Computed values

crystal, space group, system, functional, remark, result
O adsorbed at 12.5 per nm² on Ge(100)-(2×1) with one Cl terminating each dimer atom, -, "removal of one surface atom as GeO(g), 1.28 nm² surface cell", HSE06//r²SCAN+rVV10, "not checked against measurements; a rebuilt layer, which a real surface needn't reach; an upper bound", "minimum removal energy over the sites sampled, any ligands coming from the surface 3.45 eV"
hexagonal zinc oxide, #186, "WZ, isotropic in-plane tensile strain in (11-20), out-of-plane σ_zz = 0", r2SCAN meta-GGA, -, length of the most stretched Zn–O bond at 14.5% biaxial strain 2.426 angstrom; length of the most stretched Zn–O bond at 15% biaxial strain 2.870 angstrom; length of the most stretched Zn–O bond at 16% biaxial strain 2.968 angstrom
monoclinic hafnium oxide, -, "complex of a Ca substitutional on Hf and an O monovacancy, O sublattice position coordinated by 3 Hf atoms, mean separation 2.08 Å, total spin magnetization 0 μB (charge state +2), 1 μB (charge state +1), metastable state of the +2 defect", HSE06 hybrid DFT, "may be a broken-symmetry spin state; one charge is never the lowest (negative U); the host also self-traps holes; from an extrapolated curve; such barriers missed their lab check, and real ones can be far lower", "classical barrier to hole trapping by the defect in charge state +1, from configuration-coordinate curves 0.16 eV; Marcus barrier for valence-band hole capture by the +1 charge state 0.18 eV"
α-AlF3(01-12) at its sixfold site, -, "ligand transfer F* + SiBr4 → Br* + SiFBr3, which hands Br to a top Al atom (originally bonded to 6 F), 1.92 nm² cell", r²SCAN+rVV10, not checked against measurements, "binding energy of the reactant on the surface before reaction (negative if bound) -0.75 eV; net reaction energy including product desorption, relative to the separated reactants -0.17 eV; reaction energy to the adsorbed products, referenced to the separated reactants, excluding desorption -0.82 eV; E_des(product) 0.65 eV"
silicon, -, "complex of Ge on a lattice site and a native Si interstitial, net spin moment: 0 μB for charge +2, 1 μB for charge +1", DD-r²SCAN, one charge is never the lowest (negative U); such values missed their lab check, "vertical optical emission energy, conduction band to defect, charge +2 before capture 0.30 eV; vertical optical ionization energy, electron to the conduction band, initial charge state +1 0.91 eV; vertical emission energy for radiative hole capture at charge state +1 0.23 eV; vertical hole photoionization energy of the defect in charge state +2 0.84 eV"
a-InGaZnO (In:Ga:Zn = 1:4:1), -, "Ga atom (bonded to 4 O and 1 H; to 4 O without the defect; 1.92 Å from the defect) at an O vacancy holding one H (charge -1; as H on metal; the missing O was bonded to 1 In and 2 Ga; nearest metals In at 1.8 Å, Ga at 1.8 Å, Ga at 2.4 Å, Ga at 3.2 Å and Ga at 3.3 Å)", r2SCAN meta-GGA, "such values missed their lab check; a learned potential made the glass; metals trap two of the electrons, and in HSE06 such forms are almost never as stable as charge +1", ⁷¹Ga quadrupolar coupling constant C_Q -14.0 MHz; η (EFG) 0.64
MoCl4 on Al/Mo(110) at an Al precoverage of 14.3 atoms/nm², -, surface cell area 1.12 nm², optB88-vdW//rev-vdW-DF2, the same calculation in rev-vdW-DF2 missed its lab check on clean surfaces; it may split as it lands, energy of adsorption (negative = exothermic) -3.55 eV
amorphous-phase GeSe2, -, "reaction Ge-Se + HF → Ge-F + H-Se of one molecule with one Ge-Se bond, single typical site: bond length 2.41 Å, Ge under attack with 4 Se neighbors, departing Se with 2 Ge neighbors and a bond angle of 103°", rev-vdW-DF2 on r²SCAN+rVV10 geometries, "barely checked against measurements; a learned potential made the glass; probably about 0.2 eV too low, to judge by coupled cluster on molecules; a higher saddle may lie on the way", transition-state energy above the molecule's lowest state beside the bond 1.20 eV